Calculated properties

rMS-RPBEl run on trigonal iridium cobalt nickel germanide IrCo₃Ni₄Ge₄ (space group No. 156) finished: net magnetic moment μ = 0.32 Bohr magnetons per atom